Calculated properties

[HSE06] LiNd2O3H [#71], (010)-oriented surface, 3.6 Å slab: ionization energy = 5.3 eV
[optPBE-vdW] CuAgHgSiS4 [#7] (remark: doubtful: it includes the strain energy of another functional's geometry): energy of formation = -0.4 eV/atom